Calculated properties

Compound	Case	Theory	Remark	Result
wz-CoO(0001) with 5.7 bridging OH nm⁻², as a model of the native oxide on cobalt	reaction RuCpEt(CO)2 → Ru(C5H5)Et(CO)* + CO (RuCpEt(CO)2 = dicarbonyl(cyclopentadienyl)(ethyl)ruthenium), 1.40 nm² supercell, gas pressure 10 Pa	transition-state theory on HSE06-D3(BJ)//r2SCAN+rVV10	r2SCAN+rVV10 missed its lab check on sticking probabilities; a higher saddle may lie on the way; with estimated vibrations	log10 of the rate constant from the adsorbed state in s⁻¹ at 250 °C -8.9
TiN (100), bare	reaction MoCl5 → MoCl4* + Cl* at a full inhibitor layer of diethyl disulfide (bound by Et2S2 → 2 C2H5S*; 2.8 per nm²), 1.78 nm² supercell, gas pressure 10 Pa	transition-state theory on optB88-vdW//r2SCAN+rVV10	not checked against measurements; from a constrained structure, not a true saddle; its electronic state is in doubt; the adsorbed precursor is ionized, so this holds only at about one per cell; the top may be a constrained point on the way into the layer; with estimated vibrations	Arrhenius parameter E_a for the rate constant from the adsorbed state at 400 °C 0.67 eV; log10 of the rate constant from the adsorbed state in s⁻¹ at 400 °C 7.1; log10 of the site-normalised forward rate (s⁻¹) at 400 °C, reverse step neglected 3.8
clean W(110)	reaction Mo(cht)(CO)3 → C10H7MoO3* + H* (by C-H scission; Mo(cht)(CO)3 = tricarbonyl(cycloheptatriene)molybdenum) at a full inhibitor layer of butanal (bound by butanal → C4H7O* + ½ H2; 4.0 per nm²), 1.48 nm² periodic slab model	rev-vdW-DF2//r2SCAN+rVV10	not checked against measurements	energy of the transition state with respect to the separated reactants 2.31 eV; transition-state energy relative to the adsorbed state 2.75 eV; inhibitor-induced shift in transition-state energy (inhibited minus uninhibited surface, each at its best site) 7.56 eV
amorphous SiO2 with 4.1 OH/nm²	HfCl4 adsorbed on a full inhibitor layer of benzoic acid (bound by PhCOOH + OH* → C7H5O2* + H2O; 3.4 per nm²), 1.45 nm² periodic slab model	ωB97M-V//r2SCAN+rVV10	not checked against measurements; one patch of a glass that a learned potential made; the slab has a lower form	molecular E_ads, negative for exothermic adsorption -1.12 eV
non-crystalline RuO2 skin on Ru(0001) carrying 3.8 OH groups per nm² (native oxide of ruthenium, modelled)	full inhibitor layer of butylphosphonic acid (bound by BuPO3H2 + OH* → PC4H10O3* + H2O), in-plane cell area 1.57 nm², areal density of 3.8 molecules/nm²	optB88-vdW//r2SCAN+rVV10	r2SCAN+rVV10 missed its lab check on layers' densities and losses; its electronic state is in doubt; one patch of a glass that a learned potential made; sensitive to the site	mean ΔE_rxn per molecule -1.23 eV
amorphous HfO2 with 6.7 OH per nm²	reaction O-H* + ZrCp(NMe2)3 → O-Zr(C5H5)(NMe2)2* + HNMe2 (ZrCp(NMe2)3 = (cyclopentadienyl)tris(dimethylamido)zirconium) at a full inhibitor layer of (dimethylamino)trimethylsilane (bound by SiMe3(NMe2) + H* → SiC3H9* + C2H7N; 2.5 per nm²), less one molecule per cell,, 1.19 nm² cell	rev-vdW-DF2//r2SCAN+rVV10	not checked against measurements; a higher saddle may lie on the way; an unconfirmed saddle; one patch of a glass that a learned potential made	energy of the transition state with respect to the separated reactants -0.19 eV; transition-state energy relative to the adsorbed state 0.80 eV
bare Cu(111)	reaction Ru(tmm)(CO)3 → Ru(tmm)(CO)2* + CO* (Ru(tmm)(CO)3 = tricarbonyl(trimethylenemethane)ruthenium) at a full inhibitor layer of butyl(dimethylamino)dimethylsilane (bound by SiMe2(nBu)(NMe2) → SiC8H20N* + ½ H2; 1.3 per nm²), 1.48 nm² cell	r2SCAN+rVV10	the inhibitors move aside, over an unknown barrier	partial charge of the reacting Cu atom at the transition state from Bader analysis 0.14 e; partial charge of the reacting Ru atom at the transition state from Bader analysis 0.64 e; partial charge of the reacting C atom at the transition state from Bader analysis 0.83 e
bare Ru(0001)	reaction C3H8ClSi* + H2O → SiMe3Cl + OH* at a full inhibitor layer of chlorotrimethylsilane (bound by SiMe3Cl → SiC3H8Cl* + ½ H2; 2.5 per nm²), 1.57 nm² cell	optB88-vdW//r2SCAN+rVV10	r2SCAN+rVV10 missed its lab check on layers' densities and losses; other bonds change too; some of the layer's molecules broke further as it was packed	ΔE_r for forming the adsorbed products from the non-interacting reactants -1.06 eV; ΔE_r for non-interacting reactants going to non-interacting products -0.21 eV; E_des of the gaseous product 0.85 eV
amorphous Al2O3 with 7.2 OH/nm²	reaction [C6H5O3P]H* + MoCl5 → [C6H5O3P]MoCl4* + HCl at a full inhibitor layer of phenylphosphonic acid (bound by PhPO3H2 + OH* → PC6H6O3* + H2O; 3.6 per nm²), 1.11 nm² periodic slab model	r2SCAN+rVV10	one patch of a glass that a learned potential made; the slab has a lower form	TS bond length of the reacting H–Cl pair 1.42 angstrom; TS bond length of the reacting Mo–O pair 2.08 angstrom; TS bond length of the reacting O–H pair 1.42 angstrom; TS bond length of the reacting Mo–Cl pair 2.53 angstrom
bare c-TaN(100) (distorted)	reaction Ru(EtCp)(dmpd) → Ru(EtCp)* + dmpd* (Ru(EtCp)(dmpd) = (2,4-dimethylpentadienyl)(ethylcyclopentadienyl)ruthenium), 1.54 nm² periodic slab model	optB88-vdW//r2SCAN+rVV10	not checked against measurements; its electronic state is in doubt; the ideal slab's distortion is peculiar to this cell	ΔE_r for forming the adsorbed products from the non-interacting reactants -3.51 eV
hydroxylated (0001) surface of wurtzite ZnO with 5.6 bridging OH groups per nm²	reaction Ru(tmm)(CO)3 → RuC7H6O3* (in which the surface's O-H bond parts; Ru(tmm)(CO)3 = tricarbonyl(trimethylenemethane)ruthenium) at a full inhibitor layer of (dimethylamino)trimethylsilane (bound by SiMe3(NMe2) + H* → SiC3H9* + C2H7N; 2.8 per nm²), 1.44 nm² periodic slab model	r2SCAN+rVV10	not checked against measurements; the polar slab has an unscreened field	energy of the transition state with respect to the separated reactants 1.34 eV; transition-state energy relative to the adsorbed state 1.72 eV; ΔE_r for forming the adsorbed products from the non-interacting reactants 0.98 eV